| Crystal | Space group | Theory | Average volume per atom [Å³/atom] |
|---|---|---|---|
| orthorhombic HgCd3S4 | #25 | GGA-PBEsol | 24.9 |
| cubic Fe3Ta | #225 | OFR2 | 12.4 |
| BiNiO3 | Pm-3m | GGA-PBEsol | 10.7 |
| tetragonal Au2SrF12 | #115 | PET-MAD-S 1.6+D3(BJ) (machine-learned potential) | 16.1 |